Calculated properties

Within harmonic transition-state theory on RPBE//rev-vdW-DF2, *SiH2F2 → *SiH2F + *F over Ir(211) (remark: it probably has a faster way to split) is found to have a log10 of the reaction probability per collision from the gas (300 °C) of -11.8.
Within ωB97M-V//ωB97X-D3(BJ), the gas-phase bond cleavage of CHF=CF giving C2F2 + H (parent molecule: 1,2-difluorovinyl radical) (remark: not checked against measurements) is found to have a bond dissociation energy at 0 K of 2.67 eV.
the gas-phase dissociation GaH2(NHMe)⁺ → GaH2⁺ + NHMe was studied in ωB97M-V//ωB97X-D3(BJ) (remark: not checked against measurements), where its dissociation energy at 0 K equals 2.24 eV.
An O atom (bonded to 1 In, 1 Ga and 1 Zn; 2.98 Å from the defect) at an O vacancy (charge +2; the missing O was bonded to 2 Ga and 1 Zn; nearest metals Zn at 2.2 Å, Ga at 2.3 Å, Ga at 2.6 Å, Zn at 3.3 Å and Zn at 3.5 Å) in amorphous indium gallium zinc oxide with an atomic ratio of In:Ga:Zn = 1:2:1 was studied in r2SCAN meta-GGA (remark: not checked against measurements; a learned potential made the glass; without the cell's charged background, about 0.2 eV higher per unit of positive charge; with the core hole its sign may differ), where its initial-state O 1s binding-energy shift (relative to its element's mean in the defect-free film) equals -0.34 eV and its initial-state O 1s binding-energy shift (relative to the same atom without the defect) equals 0.20 eV.
wurtzite Al0.67Sc0.33N with Be on 12.5% of the cation sites and compensating vacancies on 4.17% of the N sites (no applied stress, one quasirandom Al26Sc16Be6N46 supercell, single-domain homogeneous reversal by way of the h-BN-type structure) was studied in DFT-LDA (remark: not checked against measurements), where its switching barrier equals 80.1 meV per formula unit, its energy of the reversed state relative to the start, with the dopants left in place equals 34.5 meV per formula unit and its spontaneous polarization (half the charge switched along c) equals 91.8 μC/cm².
SiClF(ads) → SiF(ads) + Cl(ads) on Si-terminated IrSi(011) (axes b < a < c) was studied in harmonic transition-state theory on rev-vdW-DF2 (remark: this method missed its lab check on barriers), where its log10 of the forward rate constant in s⁻¹ (200 °C) equals 8.3, its log10 of the forward rate constant in s⁻¹ (300 °C) equals 9.1, its log10 of the forward rate constant in s⁻¹ (400 °C) equals 9.7 and its log10 of the backward rate constant in s⁻¹ (300 °C, per site at unit coverages) equals 9.2.
Within dielectric-dependent range-separated hybrid r2SCAN, oxygen occupying an interior nitrogen site in suspended monolayer MoSi2N4 is found to have a most stable charge with Fermi level in mid gap of 1 e, a highest stable charge of 1 e and a lowest stable charge of 0.00 e.
Within HSE06//r2SCAN+rVV10, pristine MgO(100) after adsorption of 2.8 HF/nm² (simulation cell with a 1.41 nm² cross-section parallel to the surface) (remark: a rebuilt layer, which a real surface needn't reach) is found to have a highest occupied level of the slab's upper half (relative to vacuum) of -6.83 eV and a lowest unoccupied level of the slab's upper half (relative to vacuum) of -1.29 eV.
Within r2SCAN on r2SCAN+rVV10 geometries, Si dopant on the Al sublattice at the (10-10)-plane 180° domain wall in wurtzite AlN (IDB* zigzag inversion boundary, net charge +1 on the defect, defect density on the wall 1 per 93 Å²) (remark: not checked against measurements; uncorrected for its images' field, which can attract the wall) is found to have a binding energy to the wall (positive if they attract) of 0.094 eV and a size of its energy difference between the two domains of 0.000 eV.
Within HISS, an O vacancy with added N near the interface of amorphous HfO2 on monolayer WSe2 (at a depth of 2.0 Å in amorphous HfO2 from interface 1) (remark: one site in one model; a metastable level in HSE06; includes a wider rearrangement of the stack; the same calculation in HSE06 missed its lab check) is found to have a transition level above valence band of monolayer WSe2 (+1/0) of 0.46 eV.
The etch reaction InF3(s) + 2 HCl(g) → InFCl2(g) + 2 HF(g) of InF3 (bulk) in R-3c was studied in RPBE//r2SCAN+rVV10 (remark: only r2SCAN+rVV10 has a lab check's verdict), where its overall reaction energy per atom removed equals 0.79 eV.
the gas-phase reaction SbH2Br → SbH2 + Br was studied in ωB97M-V//PBE0-D3(BJ), where its bond dissociation enthalpy at 298 K equals 254.8 kJ/mol, its Gibbs energy of reaction at 298 K and 1 bar equals 219 kJ/mol, its Gibbs energy of reaction at 500 K and 1 bar equals 195 kJ/mol and its Gibbs energy of reaction at 700 K and 1 bar equals 171 kJ/mol.
Within r2SCAN meta-GGA, a Zn atom (bonded to 3 O; to 4 O without the defect; 1.84 Å from the defect) at an O vacancy (charge 0; the missing O was bonded to 1 In, 1 Ga and 2 Zn; nearest metals In at 1.4 Å, Zn at 1.8 Å, Zn at 2.6 Å, Ga at 3.0 Å and Ga at 3.6 Å) in amorphous In-Ga-Zn oxide (In:Ga:Zn = 3:1:2) (remark: not checked against measurements; a learned potential made the glass; with the core hole its sign may differ) is found to have an initial-state Zn 1s binding-energy shift (relative to its element's mean in the defect-free film) of 0.50 eV and an initial-state Zn 1s binding-energy shift (relative to the same atom without the defect) of 0.56 eV.
Within detailed balance with unit sticking on optB88-vdW//rev-vdW-DF2, MoH2Cp2 adsorbed on Mo(110) (remark: the same calculation in rev-vdW-DF2 missed its lab check on binding energies; some starts fell apart, so it may be short-lived) is found to have a log10 of the desorption rate constant in s⁻¹ (200 °C) of -12.7, a log10 of the desorption rate constant in s⁻¹ (300 °C) of -7.3 and a log10 of the desorption rate constant in s⁻¹ (400 °C) of -3.5.
Within HSE06 hybrid DFT, the nitrogen dangling bond (two silicon neighbors) with added hydrogen close to the interface between Si3N4 and (001) silicon (depth in Si = 0.7 Å, relative to interface 1) (remark: one site in one model) is found to have a net spin moment (charge state +2) of 0.00 μB.
Within LAK ΔSCF on r2SCAN geometries, a Ga atom (neighbours O at 1.83, 1.86, 1.89 and 1.91 Å; nearest metal In at 3.10 Å; 3.9 Å from the defect) at an O vacancy (charge +2; the missing O was bonded to 2 In and 1 Ga; nearest metals Ga at 2.0 Å, In at 2.4 Å, Zn at 2.8 Å, Ga at 2.8 Å and In at 2.8 Å) in amorphous InGaZnO4 of low density (4.75 g/cm³) (remark: not checked against measurements; a learned potential made the glass; includes a lasting rearrangement of the glass; without the cell's charged background, about 0.2 eV higher per unit of positive charge) is found to have a core-level Ga 2p binding-energy shift (relative to its element's mean in the defect-free film) of 0.23 eV.
Within r2SCAN+rVV10//rev-vdW-DF2, *SiH2Cl → *SiH2 + *Cl over Ni(111) (remark: not checked against measurements) is found to have a reaction energy (each species adsorbed separately) of -0.41 eV.
gaseous MoCl3(NCMe)⁺ (triplet, cation of: (acetonitrile)trichloromolybdenum) was studied in r2SCAN-D4//ωB97X-D3(BJ) (remark: the singlet is spin-contaminated, so the true gap is probably about twice this), where its electronic energy of the singlet relative to the triplet equals 0.35 eV.
Within ωB97M-V//PBE0-D3(BJ), the gas-phase reaction Al(CH3CH(CH2)CH3)Br2 → Al(CH3)Br2 + CH3CHCH2 (remark: this method missed its lab check on main-group barriers) is found to have an activation enthalpy at 298 K (one step) of 149.0 kJ/mol.
The reaction MeSO3H → O3SMe* + H* (by O-H scission, opening one of the surface's Si-N bonds; MeSO3H = methanesulfonic acid) on amorphous Si3N4 with 4.3 NH2 and 4.3 NH per nm² (1.16 nm² cell) was studied in rev-vdW-DF2//r2SCAN+rVV10 (remark: r2SCAN+rVV10 missed its lab check on barriers; a higher saddle may lie on the way; its edge-sharing tetrahedra may be unusually reactive; one patch of a glass that a learned potential made; the slab has a lower form), where its transition-state energy (relative to the separated reactants) equals -1.11 eV and its largest barrier from a minimum on the path itself equals 0.38 eV.
aqueous Si-Ge oxidation by CH3CO3H (SiGe cluster model: Si(GeH3)2F-GeH3) (3 more waters included explicitly, 1 mol dm⁻³ etchant, oxidation proceeds stepwise) was studied in PBE0-D3(BJ)/SMD//B3LYP-D4 (remark: this method missed its lab check; ωB97M-V's barriers for Ge and SiGe are far above those from measured etch rates), where its Gibbs energy barrier at 25 °C (largest rise from the reactants or any minimum reached first) equals 69.4 kJ/mol and its log10 of the Eyring rate per bond in s⁻¹ (25 °C, 1 mol/L of etchant) equals 0.6.
Within r2SCAN+rVV10, SF6 adsorbed on the clean Cu(111) surface (molecular adsorption, coverage 1.14 nm⁻²) (remark: this method missed its lab check; at best metastable, as a reacted form is lower in r2SCAN+rVV10) is found to have an adsorption energy (negative if bound) of -0.27 eV.
rutile-type TiO2 with 1 substitutional Ca on the Ti sublattice and 2 interstitial H per 16-formula-unit cell (space group P1, lowest-energy configuration sampled, fully relaxed at zero pressure, a ≤ b in the parent rutile frame) was studied in r2SCAN+rVV10 (remark: this method missed its lab check; the rutile cell can't hold a distortion that may lower it; undoped rutile TiO2 comes out much too soft), where its soft-mode frequency along a equals 83 cm-1, its soft-mode frequency along b equals 161 cm-1, its soft-mode frequency along c equals 86 cm-1, its soft-mode share of the ionic permittivity along a equals 0.13, its soft-mode share of the ionic permittivity along b equals 0.10 and its soft-mode share of the ionic permittivity along c equals 0.11.
Within HSE06 hybrid DFT, the v_Ge-H_i complex in germanium-I (N↑ − N↓ equivalent to 1 μB at q = -2 and 0 μB at q = -3) (remark: less sure for a partly filled level; such energies were too low in their lab check) is found to have a vertical emission energy if radiative (electron capture at charge -2) of 0.14 eV, a vertical photoionization energy (electron release from charge -3) of 0.25 eV, a vertical emission energy if radiative (hole capture at charge -3) of 0.55 eV and a vertical photoionization energy (hole release from charge -2) of 0.65 eV.